DFT results

crystal, symmetry, case, functional, out-of-plane strain ε_⊥ for the (11-20) orientation [%]
Ti4InAs3, "P6_3/mmc, No. 194", "biaxial ε_∥ = +1%, (11-20) plane", r²SCAN, -0.861
PdAu, "R-3m, No. 166", "biaxial ε_∥ = -3%, (11-20) plane", r²SCAN, 4.412
ordered Cd0.75Hg0.25S0.5Se0.5, "R3m, No. 160", "biaxial ε_∥ = -0.8%, (11-20) plane", HSE, 0.780
LaGa2, P6/mmm, -3.6% biaxial strain in the (11-20) plane, GGA-PBEsol, 1.943
AlSiSb, "P3m1, No. 156", "biaxial ε_∥ = +1.5%, (11-20) plane", r²SCAN, -0.791
CaZrSeO6, "P312, No. 149", "biaxial ε_∥ = -0.8%, (11-20) plane", HSE, 0.576
87R-SiC, -, "biaxial ε_∥ = -2.4%, (11-20) plane", HSE, 0.949
Pd2Co3Ni2, "R3m, No. 160", "biaxial ε_∥ = -1%, (11-20) plane", GGA-PBEsol, 0.792
BeCd5Te6, P3m1, -1.2% biaxial strain in the (11-20) plane, r²SCAN, 1.331
KClF6, "R-3m, No. 166", "biaxial ε_∥ = +1.6%, (11-20) plane", HSE, -0.983